First-principles data

At the r²SCAN level, a neutral Zr-on-Pd antisite in Zr2PtPdCu2In2 in P-4m2 (32-atom cell) shows a density of states within about 0.4 eV of the Fermi level of 0.517 states/eV per atom.